baddeleyite (zirconium oxide), F-on-O substitution paired with a Ga-on-Zr substitution, charge -1, spin 1/2, on the O site with 3 Zr at a mean 2.09 Å, about C1 symmetry, nucleus: Zr with 7 O at 2.03 to 2.30 Å, 3.44 Å from the atom with the most spin
functional: HSE06
remark: this charge is never the stable one; the isotropic part is numerically unsure by about 3 MHz; the isotropic part lacks core polarization
isotropic component of the ⁹¹Zr hyperfine tensor: 4.79 MHz

HfZrO4 (space group Pc), La on Zr's site next to N on O's site, polar orthorhombic phase, Hf and Zr in alternate (001) planes, charge +1, spin 1/2, on the O site with 2 Hf and 2 Zr at a mean 2.19 Å, about C1 symmetry, nucleus: Zr with 6 O at 1.97 to 2.25 Å and 1 N at 2.17 Å, 2.17 Å from the atom with the most spin
functional: HSE06
remark: the isotropic part is numerically unsure by about 3 MHz; the isotropic part lacks core polarization
isotropic component of the ⁹¹Zr hyperfine tensor: 6.08 MHz